Simulation summary

r2SCAN+rVV10 predicts that SiPF7(11-20) surface (R3m, #160) has a VBM depth below vacuum of 8.16 eV.
r2SCAN gives G-type Nd2Si2O7(10-1) surface (remark: 4f levels left out) a VBM depth below vacuum of 5.67 eV.
r2SCAN predicts that the (001) surface of AlSnF5 (P21/c) has a VBM depth below vacuum of 6.91 eV.
r2SCAN gives a (211) slab of Gd2Mn2O7 (gadolinium manganese oxide) (Fd-3m, #227) a VBM depth below vacuum of 4.98 eV.